Computed values

r²SCAN+rVV10 predicts that monoclinic ZrO$_{2}$, space group P21/c, with Ge substituted on 6.25% of the cation sublattice (polar-phase (001) in-plane lattice, ε$_{∥}$ = -3%, this phase in its lowest-energy epitaxial orientation, single quasirandom Zr$_{30}$Ge$_{2}$O$_{64}$ supercell) has an effective coordination number (ECN) of Ge of 5.7, a mean bond distance of Ge to its bonded neighbours of 1.911 Å, an effective coordination number (ECN) of Zr of 6.4, a mean bond distance of Zr to its bonded neighbours of 2.112 Å, an effective coordination number (ECN) of O of 3.2 and a mean bond distance of O to its bonded neighbours of 2.096 Å. r²SCAN+rVV10 gives tetragonal Hf$_{0.5}$Zr$_{0.5}$O$_{2}$:Ge (P42/nmc, Ge at 6.25% of cations) (polar-phase (111) in-plane lattice, ε$_{∥}$ = 0%, this phase in its lowest-energy epitaxial orientation, single quasirandom Hf$_{15}$Zr$_{15}$Ge$_{2}$O$_{64}$ supercell) an effective coordination number (ECN) of Ge of 4.0, a mean bond distance of Ge to its bonded neighbours of 1.798 Å, an effective coordination number (ECN) of Hf of 6.3, a mean bond distance of Hf to its bonded neighbours of 2.121 Å, an effective coordination number (ECN) of Zr of 6.5 and a mean bond distance of Zr to its bonded neighbours of 2.143 Å.